Q: What does optB88-vdW//rev-vdW-DF2 give for CH3NC(CH2)NCH2 adsorbed on the Ru(10-11) surface (remark: the same calculation in rev-vdW-DF2 missed its lab check)?
A: The energy of formation from CH4(g), NH3(g) and H2(g) is 2.98 eV.